Computed values

Within MS1, La4HfAs5 [I4] (remark: doubtful: it includes the strain energy of another functional's geometry) is found to have a formation energy of -1.46 eV/atom.
Sc3RuPt2 [P-3m1] was studied in r²SCAN+SOC (remark: doubtful: it includes the strain energy of another functional's geometry), where its formation energy equals -1.10 eV/atom.
Within MACE-MPA-0 (machine-learned potential), Sc4Te4Se [C2/m] is found to have a formation energy of -1.33 eV/atom.
Within DFT (LDA), CaZnAsH [R-3m] (remark: doubtful: it includes the strain energy of another functional's geometry) is found to have a formation energy of -0.74 eV/atom.
CaLa2HfO6 [P21/c] was studied in DFT (r2SCAN), where its formation energy equals -3.69 eV/atom.
ordered Ba0.5Ca1.5CoNaN [Fmmm] was studied in r²SCAN-L (remark: doubtful: it includes the strain energy of another functional's geometry), where its formation energy equals -0.20 eV/atom.
Sr3STeSe [P2/m] was studied in DFT-PBEsol, where its formation energy equals -1.96 eV/atom.
MgHfBi [P4/nmm] was studied in hybrid DFT (HSE06) (remark: doubtful: it includes the strain energy of another functional's geometry), where its formation energy equals -0.33 eV/atom.
ordered Hf0.75Ti0.25As [P3m1] was studied in DFT-PBEsol, where its formation energy equals -1.04 eV/atom.
Within hybrid DFT (HSE06), Hf2NbIr9 [P-3m1] is found to have a formation energy of -0.90 eV/atom.
Cu2In2TeS3 [C2] was studied in optPBE-vdW, where its formation energy equals -0.48 eV/atom.
Fe8Ni [I4/mmm] was studied in DFT-PBEsol, where its formation energy equals 0.03 eV/atom.